DFT results

With derived from HSE06, and from the study of self-trapping (r²SCAN, with the carrier's self-interaction removed), with any spin-orbit correction, we obtain for K₂Zn₂O₃ (P2₁/c) a computed conduction band minimum relative to the small hole polaron level, with any spin-orbit correction to Eg of 2.34 eV.

With derived from HSE06, and from the study of self-trapping (r²SCAN, with the carrier's self-interaction removed), with any spin-orbit correction, we obtain for AgCO₂ (P2₁/c) a computed conduction band minimum relative to the small hole polaron level, with any spin-orbit correction to Eg of 3.15 eV.

With derived from HSE06, and from the study of self-trapping (r²SCAN, with the carrier's self-interaction removed), with any spin-orbit correction, we obtain for Y₆WO₁₂ (R-3) a computed conduction band minimum relative to the small hole polaron level, with any spin-orbit correction to Eg of 2.49 eV.

With derived from HSE06, and from the study of self-trapping (r²SCAN+rVV10, with the carrier's self-interaction removed), with any spin-orbit correction, we obtain for CsSb₂S₄ (P-1) a computed conduction band minimum relative to the small hole polaron level, with any spin-orbit correction to Eg of 1.00 eV.

With derived from HSE06, and from the study of self-trapping (r²SCAN+rVV10, with the carrier's self-interaction removed), with any spin-orbit correction, we obtain for LiVO₃ (P2₁/c) a computed conduction band minimum relative to the small hole polaron level, with any spin-orbit correction to Eg of 2.38 eV.

With derived from HSE06, and from the study of self-trapping (r²SCAN, with the carrier's self-interaction removed), with any spin-orbit correction, we obtain for LiNbO3-type ZnGeO₃ (R3c) a computed conduction band minimum relative to the small hole polaron level, with any spin-orbit correction to Eg of 2.60 eV.

Calculations on Ba₂Cu₂O₃ (C2/m) with derived from HSE06, and from the study of self-trapping (r²SCAN, with the carrier's self-interaction removed), with any spin-orbit correction yield a computed conduction band minimum relative to the small hole polaron level, with any spin-orbit correction to Eg of 2.68 eV.

With derived from HSE06, and from the study of self-trapping (r²SCAN, with the carrier's self-interaction removed), with any spin-orbit correction, we obtain for CuBC₄N₄ (P-43m) a computed conduction band minimum relative to the small hole polaron level, with any spin-orbit correction to Eg of 4.03 eV.